Calculated properties

## Cs2PdC2 (P-3m1), B substituting for C, 1 in 12
r2SCAN results
remark: doubtful
calculated max. energy gap near E_F: 1.366 eV

## LiAg₃I₄ (P4̄3m), Pd at the Li position, site fraction 1/4
HSE03 results
calculated max. energy gap near E_F: 1.337 eV
calculated energy gap between occupied and unoccupied states: 0.775 eV
maximum site-projected spin moment: 0.633 μ_B

## Bi₂O₂S (I4/mmm)
HSE06 results
calculated max. energy gap near E_F: 1.520 eV
calculated energy gap between occupied and unoccupied states: 1.520 eV

## Rb₄Pd₃Ni₃S₈ (C2), Al at the Ni position (site 3 of 3), site fraction 1/6
PBEsol results
calculated max. energy gap near E_F: 0.441 eV
calculated energy gap between occupied and unoccupied states: 0.000 eV